Q: What does r²SCAN give for orthorhombic LaRh3Bi (Imma)?
A: The bulk resistivity times mean free path along the axis where the product is largest is 24.7 ×10⁻¹⁶ Ω m².